At the r2SCAN level, palladium silicide (Pd2Si) [P6_3/mmc] (at a pressure of 20 GPa) shows a volumetric change of -8.441 %. According to r2SCAN, Ti5WMn4 [P4/mmm] (at a pressure of 12 GPa) has a volumetric change of -5.436 %. According to r2SCAN, GeSnSTe [P4/mmm] (at a pressure of 6 GPa) has a volumetric change of -8.919 %. At the r2SCAN level, InGaAsSb [P4/mmm] (at a pressure of 1.5 GPa) shows a volumetric change of -2.132 %.